With HSE, we obtain for TaNbB4 (space group Pmmm) (remark: doubtful: it includes the strain energy of another functional's geometry) a total-energy difference E − E(ordered P6/mmm) of -0.429 meV per atom. Calculations on MgSiB4 (space group Immm) with MACE-MPA-0 (machine-learned potential) yield a total-energy difference E − E(ordered P6/mmm) of 24.67 meV per atom.